Calculations on ruthenium(VIII) oxide (RuO₄) [C2/c, monoclinic] (at p = 4 GPa) with r²SCAN+rVV10 yield a volume of 12.4 Å3/atom.
Calculations on Ti₂N₂O [Cmc2₁, orthorhombic] with PBEsol yield a volume of 16.3 Å3/atom.